First-principles data

Within PBEsol, tetragonal (P42/nmc) HfO2 co-doped with 3.12 at.% Sr and 6.25 at.% Ta (cation basis) (zero stress, one Hf29Ta2SrO64 special quasirandom structure (SQS)) (remark: the same calculation in r2SCAN+rVV10 missed its lab check; the tetragonal cell is distorted, and is tetragonal only on average) is found to have an average low-frequency dielectric constant at constant strain of 30.7, a lowest eigenvalue of the clamped static dielectric tensor of 25.3, a middle eigenvalue of the static dielectric tensor at fixed strain of 32.1 and an ε_max^S (static, largest principal value) of 34.7.
As on the Zn site in MgZnSe2 (space group P-4m2, no. 115) (ordered alloy, at the chemical-potential limit that minimizes the defect formation energy, μ_As = 0 eV and μ_Zn = -1.43 eV referenced to the elements) was studied in r²SCAN+rVV10 with HSE06 band edges (remark: the defect may not keep this charge in a larger cell; an unsure finite-size correction; not checked against measurements), where its energy of formation for net charge +3 with the electron chemical potential at the VBM equals 0.06 eV.
Within rev-vdW-DF2, F-precovered Ir(211) (12.8 F per nm²) with adsorbed BH2 (periodic surface cell of 1.09 square nanometres) (remark: a bond is so stretched that an adsorbate may be little more than its pieces; the layer rearranges into a higher form than its reference, and a lower one may exist) is found to have a Bader charge on the adsorbate (net) of 0.46 e, a Δφ on adsorption of -0.29 eV and a highest harmonic wavenumber of the adsorbate of 2596 cm-1.
[WOF(OH)4]²⁻ dissolved in water (octahedral coordination, spin doublet) was studied in ωB97M-V/SMD//B3LYP-D4 with no outer waters, where its orbital energy of the HOMO equals -6.789 eV, its LUMO energy (may be a diffuse state) equals 0.986 eV, its ΔE_solv (continuum model) equals -915.1 kJ/mol and its dipole moment in the center-of-mass frame equals 3.01 D.
the reaction of RuF5 with HBr to form RuBrF4 and HF in the gas phase was studied in r²SCAN-D4//ωB97X-D3(BJ) (remark: the same calculation in ωB97M-V missed its lab check on activation energies), where its enthalpy of activation at 298 K relative to the separated reactants on the quartet path equals -72.8 kJ/mol.
Within RPBE on rescaled r²SCAN geometries, the Cu-F pair (Cu on Al's site and F off-centre on a vacant Al site) in Al (space group Fm-3m) (108-site supercell, 3.36 Å apart, on lattice sites 4.88 Å apart, sharing 2 host neighbours, F beside 3 Al) (remark: the same calculation in r2SCAN missed its lab check on indium's pairs in Cu and Ag; may include binding to the vacancy beside F; may not be converged with the k-mesh) is found to have a binding energy (positive for attraction) of 0.004 eV.
An O atom (bonded to 2 In and 1 Ga; 3.51 Å from the defect) at interstitial H (charge +1; as a hydroxyl; nearest metals In at 2.5 Å, Ga at 2.5 Å, Zn at 2.9 Å, In at 2.9 Å and In at 3.1 Å) in amorphous phase of In-Ga-Zn-O with 5:1:3 cation stoichiometry was studied in r2SCAN (remark: not checked against measurements; a learned potential made the glass; includes a lasting rearrangement of the glass; without the cell's charged background, about 0.2 eV higher per unit of positive charge; with the core hole its sign may differ), where its initial-state O 1s core-level binding energy shift relative to the O average in the defect-free film equals -0.30 eV and its change in the atom's initial-state O 1s binding energy on introducing the defect equals 0.14 eV.
Nb on the Mg site in Mg3CdTe4 (space group P-43m, no. 215) (alloy with ordered site occupancies) was studied in DD-RSH-CAM (remark: a charge may not be stable), where its minimum stable charge q_min equals -2 e.
A Ga atom (in C2H6GaO; bonded to O and C, and to 2 O of the surface) of the adsorbed product of the step O-GaEt2* + H2O → O-GaEt(OH)* + C2H6 (earlier: GaEt3 binds at O-H and loses Et as C2H6) on amorphous InGaZnO4 with 6.9 OH per nm² (coverage 0.86 per nm²) was studied in HSE06 ΔSCF on r²SCAN+rVV10 geometries (remark: its lab check passed, but had no case like this; one small patch, and a learned potential made the glass; the surface is metastable, as it has a lower form; the product may have lower forms), where its gallium 2p3/2 core-electron binding energy shift (ΔCEBE) from the same level in the substrate equals 0.26 eV.
Within rev-vdW-DF2, the band of the symmetric Mo-F stretch of F bonded to Mo (mixed with the Al-O stretch of O bonded to three Al and Mo; one mode per cell) at the reacting site after the step MoF6 → MoF5* + F* on clean alpha-Al2O3 (0001) (slab model with a cell area of 1.4 nm²) (remark: such values missed their lab check in r2SCAN+rVV10; the product may have lower forms; less sure, as it couples to atoms that were held) is found to have a harmonic vibrational frequency of 682 cm-1.
Within RPBE//rev-vdW-DF2, the reaction SiCl* → Cl* + Si* on Si-terminated tetragonal WSi2(112) precovered with 12.1 O per nm² (periodic surface cell of 1.24 square nanometres) (remark: the barrier may be far too high, as the path may not begin at the reactant's lowest pose; the saddle has no imaginary mode on a rigid slab; the surface itself rearranges; the layer rearranges into a higher form than its reference, and a lower one may exist; may include a further rebuilding of the surface) is found to have a transition-state destabilisation relative to the clean surface, both energies referenced to the gas (positive = less stable) of 0.95 eV.
Within r2SCAN, a defect pair of F on the O site and Ba on the Hf site in monoclinic hafnia (O site in a shell of 3 Hf, mean radius 2.08 Å, charge states +2 and +1 with net moments of 1 μB and 0 μB respectively) (remark: one charge would lose its carrier to a band; such barriers missed their lab check, and real ones can be far lower) is found to have an Eb,n (classical, CC diagram, q = +2 before capture) of 1.89 eV.